Within r²SCAN+rVV10, K6Li3Al3Sb2As4 [Ibam] is found to have a shear modulus of 17 GPa and a Young's modulus of 43 GPa.
Sr7Sn10As12 [P-1] was studied in r²SCAN+rVV10, where its elongation of the equilibrium shape equals 1.1, its flatness of the equilibrium shape equals 1.52, its share of the equilibrium shape on its main form of face equals 36 %, its mean surface energy of the equilibrium shape equals 0.51 J/m², its formation energy of a 5 nm particle equals -0.613 eV per atom and its sphericity of the equilibrium shape equals 0.85.
HfAs2 [Pnma] was studied in r²SCAN, where its bulk modulus equals 122 GPa.
Na2In2SiSe6 [Cc] was studied in r²SCAN+rVV10, where its magnetic moment equals 0.00 μB/atom.
HP3-SiS2 was studied in r²SCAN, where its magnetic moment equals 0.00 μB/atom.
Within r²SCAN+rVV10, Ni8In4TaTe8 [P6_3/mmc] is found to have a shear modulus of 41 GPa and a Young's modulus of 105 GPa.
Within r²SCAN+rVV10, SrHgTe2 [P3m1] is found to have a formation energy of -0.95 eV/atom.
Within r²SCAN, Os2AlSi [Fm-3m] is found to have a shear modulus of 131 GPa and a Young's modulus of 341 GPa.
Within HSE, SrAgCuSiSe4 [I-4] is found to have a magnetic moment of 0.00 μB/atom.
The (121) surface of Sb(N3)3 [P-1] was studied in r²SCAN+rVV10, where its surface energy equals 0.19 J/m2.
SnGeAsTe [P4/mmm] was studied in r²SCAN+rVV10, where its bulk modulus equals 62 GPa.
The (10-12) surface of Ta2Co3Ga [P6_3/mmc] was studied in RPBE (remark: on (10−12), next to Co and Ta), where its barrier to splitting gaseous N2 in RPBE equals 0.35 eV, its barrier to splitting adsorbed N2 in RPBE equals 1.02 eV and its energy of N2's fragments side by side in RPBE equals -1.73 eV.